DFT results

Formula, Space group, Case, Method, Remark, Result
Sc₃HfCu₂ (1 1 0) surface, P4/mmm, 4.5 Å thick film, PET-OMat-S (machine-learned potential), -, surface energy 1.08 J/m²
Ti₄TaAl₅ (1 1 0) surface, P2/m, 7.7 Å thick film, r2SCAN+SOC, -, work function 3.85 eV
EuFe₂Si₂, I4/mmm, -, DFT (PBEsol), doubtful, density 7.057 g/cm³; mean distance to the nearest neighbour 2.420 Å; mean distance from Eu to its 16 nearest neighbours 3.105 Å
CoTeBr, Pmmn, "nanosheet, layer count 2", DFT-LDA, -, work function 5.88 eV
PbPdO₂, Imma, "neutral Pb_Pd, 32-atom simulation cell, with respect to the elemental phases", r2SCAN meta-GGA, -, defect formation energy 0.42 eV
MnFePd₃Ni₃, P4mm, -, DFT-LDA, -, net moment 1.16 μB per atom
In₃AlAs₄, I-42m, "S_As, substitution level 1/16", SevenNet-l3i5 (machine-learned potential), -, substitution energy -0.41 eV
AgSi₂P₃, Cm, -, r2SCANh, doubtful, calculated band gap 0.51 eV